crystal; symmetry; case; functional; remark; result
H-terminated Si0.5Ge0.5(100)-(2×1) (one H per dimer atom); -; reaction Ge-H* + Ru(tmm)(CO)3 → Ge-Ru(CO)3(tmm·H)* (Ru(tmm)(CO)3 = tricarbonyl(trimethylenemethane)ruthenium), 1.22 nm² cell; r2SCAN+rVV10; "this method missed its lab check on barriers; from a constrained structure, not a true saddle; one random arrangement of the alloy"; "surface reaction barrier starting from the adsorbed state 1.31 eV; transition-state energy relative to the separated reactants 0.89 eV"
monoclinic HfO2; P2_1/c, No. 14; Fe at an interstitial site (Fe(i)), charge +3, spin 3/2, about Ci symmetry, nucleus: O with 4 Hf at 2.16 to 2.28 Å, 2.58 Å from the atom with the most spin, mean of 2 alike; DFT-HSE06; -; l = 1 component of the spin population in the atom's PAW sphere 0.023 electrons
Li2PdIn; F-43m, No. 216; -; DFT-r2SCAN; not checked against measurements; percentage In p character of the projected density of states at the Fermi level 58 %
wurtzite GaN alloyed with Lu at 4.17% of the cation sites; -; stress-free, one quasi-random Ga46Lu2N48 cell, single domain; DFT-PBEsol; not checked against measurements; "piezoelectric coefficient e33 0.83 C/m2; piezoelectric coefficient e31 -0.44 C/m2; piezoelectric coefficient e15 -0.29 C/m2; clamped-film piezoelectric coefficient e31,f -0.67 C/m2"
bare Ru(0001); -; "pentakis(dimethylamido)tantalum adsorbed on a full inhibitor layer of acetic acid (bound by AcOH → C2H3O2* + ½ H2; 7.6 per nm²), less one molecule per cell,, 1.57 nm² cell"; rev-vdW-DF2//r2SCAN+rVV10; not checked against measurements; non-dissociative adsorption energy (negative if bound) -0.52 eV
aqueous reaction HF + H3FO6Si4 (SMILES F[Si]12O[SiH]3O[SiH](O[SiH](O3)O1)O2) → H4F2O6Si4 (SMILES O[SiH]1O[SiH]2O[SiH](O1)O[Si](F)(F)O2); -; undissociated molecules at 1 mol/L in pure water, no explicit solvent; ωB97M-V/C-PCM//B3LYP-D4; checked against only a few measurements; ΔG_rxn at 25 °C -78.8 kJ/mol
SiO2 on Si(111) (model 2); -; Si dangling bond (backed by three Si, a centre of the Pb family) near the interface, 1.6 Å into the Si from interface 1; DFT-r2SCAN; "one site in one model; shallow levels aren't counted"; "stable charge state at the Si VBM 0.00 e; q at E_F = E_CBM of Si -1 e"
C15b AuBe5; -; r2SCAN structure; PBEsol + Boltzmann transport with a constant mean free path; the same calculation in r2SCAN missed its lab check; 295 K ordinary Hall coeff. (low field, − for electrons, + for holes) -1.32 ×10⁻¹⁰ m³/C
Mo; Im-3m, No. 229; vacancy-trapped helium, He next to 14 Mo, including the vacancy's formation, He taken from He gas; RPBE on rescaled r2SCAN geometries; not checked against measurements; "solution energy E_sol excluding zero-point energy 4.56 eV; zero-point-corrected dissolution energy (zero-point term from r²SCAN) 4.64 eV"
cyclo[CH(SiH)CHCHCHCH]* + * → cyclo[CH(Si)CHCHCHCH]* + H* on CoSi(100) (Co/Si-terminated); -; -; r2SCAN+rVV10//rev-vdW-DF2; "the same calculation in rev-vdW-DF2 missed its lab check; the slab's lower magnetic state isn't used"; activation barrier relative to the adsorbed reactant 0.42 eV
[Si(C4H4O6)(OH)3]⁻(aq); -; "trigonal bipyramidal, singlet, ligand bound by 1 alcohol O and 1 carboxyl O, protonated at alcohol O and carboxyl O; ligand, in any protonation state: L-tartrate"; B3LYP-D4/C-PCM with no outer waters; -; "bond length from Si to the ligand's alcohol O 1.698 Å; d(Si–O_carboxyl) 1.935 Å; shortest Si–O(hydroxide) distance 1.670 Å; largest Si–O(hydroxido) bond distance 1.709 Å"
InGaZnO4 (amorphous, quench rate = 3 K/ps); -; "Zn atom (neighbours O at 1.98, 2.00, 2.01 and 2.09 Å; H at 1.81 Å; nearest metal Zn at 2.78 Å; 1.81 Å from the defect) at interstitial H (charge 0; as H on metal; nearest metals Zn at 1.8 Å, Zn at 1.9 Å, In at 2.5 Å, Ga at 2.8 Å and Zn at 3.4 Å)"; DFT-r2SCAN; "a learned potential made the glass; the structure isn't a minimum in HSE06; the isotropic part lacks core polarization; this form is never the stable one in HSE06"; "isotropic part of the ⁶⁷Zn hyperfine interaction -38.6 MHz; smallest-magnitude principal component of the zinc-67 hyperfine interaction -23.5 MHz; intermediate-magnitude principal value of the ⁶⁷Zn hyperfine tensor -37.8 MHz; largest-magnitude principal value of the ⁶⁷Zn hyperfine tensor -54.5 MHz"